Simulation summary

Calculations on substitutional bismuth neighboring substitutional selenium in silicon-I (charge 0, spin 1/2, about C3v symmetry, nucleus: Se with 3 Si at 2.42 to 2.44 Å and 1 Bi at 3.16 Å, part of the defect, 2.42 Å from the atom with the most spin) with r2SCAN on HSE06 geometries (remark: probably depends on the cell's size; the isotropic part lacks core polarization; in a test radical the isotropic part was over 25% off the all-electron value) yield an isotropic ⁷⁷Se hyperfine coupling a of 803 MHz and an axial ⁷⁷Se hyperfine coupling b (A∥ = a + 2b) of 22.3 MHz.
Calculations on selenium replacing nitrogen in β-silicon nitride (P6₃/m, hexagonal) (charge -2, spin 1/2, on the N site with 3 Si at a mean 1.74 Å, about C1 symmetry, nucleus: Se with 3 Si at 2.33 to 2.75 Å, part of the defect, 2.33 Å from the atom with the most spin) with r2SCAN on HSE06 geometries (remark: this charge is never the stable one; the isotropic part lacks core polarization; in a test radical the isotropic part was over 25% off the all-electron value) yield an isotropic ⁷⁷Se hyperfine coupling a of 14.1 MHz and an axial ⁷⁷Se hyperfine coupling b (A∥ = a + 2b) of 77.3 MHz.